Calculated properties

Calculations on ScGa₂Al₂N₅ (R3m) with PBEsol yield a formation energy per atom of -1.14 eV per atom.

Calculations on CoAuNi₂Si₄ (Pm) with SevenNet-l3i5 (machine-learned potential) yield a formation energy per atom of -0.33 eV per atom.

With PBE, we obtain for CdHgSeTe (P3m1) a formation energy per atom of -0.40 eV per atom.

With WC, we obtain for Mg₃ZnSe₄ (P3m1) a formation energy per atom of -1.09 eV per atom.